Calculated properties

PBEsol predicts that BaSrFe$_{2}$Rh$_{2}$P$_{4}$ (C222) has a polycrystalline longitudinal sound velocity of 5.298 km s⁻¹, a polycrystalline transverse sound velocity of 3.028 km s⁻¹ and a Debye temperature Θ$_{D}$ from the average sound velocity of 384.4 K. PBEsol predicts that HfNi$_{5}$RuZn (Amm2) has a polycrystalline longitudinal sound velocity of 5.106 km s⁻¹, a polycrystalline transverse sound velocity of 2.323 km s⁻¹ and a Debye temperature Θ$_{D}$ from the average sound velocity of 338.4 K.